Simulation summary

Compound; System; Theory; Remark; Molecular adsorption energy (negative if bound) [eV]
a-HfO2 (6.7 OH/nm²); "bis(ethylcyclopentadienyl)ruthenium adsorbed on a full inhibitor layer of ethanol (bound by EtOH + OH* → C2H5O* + H2O; 5.9 per nm²), less one molecule per cell,, A = 1.19 nm² per cell"; HSE06-D3(BJ)//r2SCAN+rVV10; "not checked against measurements; one patch of a glass that a learned potential made"; -0.98
amorphous SiO2 with a methylated surface, used as a model of SiOCH, having 2.8 Si-CH3 and 1.4 OH per square nanometer; "bis(ethylcyclopentadienyl)ruthenium adsorbed on a full inhibitor layer of butylphosphonic acid (bound by BuPO3H2 + OH* → PC4H10O3* + H2O; 0.7 per nm²), A = 1.45 nm² per cell"; HSE06-D3(BJ)//r2SCAN+rVV10; "not checked against measurements; one patch of a glass that a learned potential made; the slab may have a lower form"; -1.01
clean (100) surface of TiN; "MoCl5 adsorbed on a full inhibitor layer of 1,2,4-triazole (bound by triazole → C2H2N3* + ½ H2; 5.6 per nm²), A = 1.78 nm² per cell"; rev-vdW-DF2//r2SCAN+rVV10; "not checked against measurements; its electronic state is in doubt"; -1.23
bare Ru(0001); butanoic acid adsorbed, 1.01 nm² cell; r2SCAN+rVV10; -; -1.27
Al2O3 (amorphous, bare surface); MoF6 adsorbed, A = 1.11 nm² per cell; r2SCAN+rVV10; "one patch of a glass that a learned potential made; the adsorbed molecule has a nearly broken bond"; -2.63
β-Si3N4(0001) with 6.0 OH and 6.0 NH per nm², carrying the product of O-H* + MoOF4 → O-MoOF3* + HF; H2 adsorbed, 1.50 nm² cell; optB88-vdW//r2SCAN+rVV10; "not checked against measurements; the precursor's own reaction is doubtful; the slab has a lower form"; -0.12
clean (110) facet of W; "dimethylbis(methylcyclopentadienyl)hafnium adsorbed on a full inhibitor layer of aniline (bound by aniline → C6H6N* + ½ H2; 2.0 per nm²), A = 1.48 nm² per cell"; r2SCAN+rVV10; not checked against measurements; -1.12
bare C54 TiSi2(001) surface; "tricarbonyl(trimethylenemethane)ruthenium adsorbed on a full inhibitor layer of (dimethylamino)trimethylsilane (bound by SiMe3(NMe2) → SiC3H9* + C2H6N*; 1.3 per nm²), less one molecule per cell,, A = 1.57 nm² per cell"; rev-vdW-DF2//r2SCAN+rVV10; "not checked against measurements; the adsorbed molecule has taken so much charge that it has all but reacted; the slab has a lower form"; -2.93
clean (110) facet of Mo; "GaCl3 adsorbed on a full inhibitor layer of (dimethylamino)trimethylsilane (bound by SiMe3(NMe2) → SiC5H14N* + ½ H2; 2.0 per nm²), A = 1.54 nm² per cell"; rev-vdW-DF2//r2SCAN+rVV10; not checked against measurements; -1.86
model Ru native oxide: disordered RuO2 overlayer on Ru(0001), 3.8 OH per nm²; pyridine adsorbed, A = 1.57 nm² per cell; r2SCAN+rVV10; "not checked against measurements; includes a rearrangement of the surface; one patch of a glass that a learned potential made"; -1.71
bare Cu(111); tetrakis(tert-butoxo)hafnium adsorbed, 1.48 nm² cell; RPBE//r2SCAN+rVV10; not checked against measurements; 2.70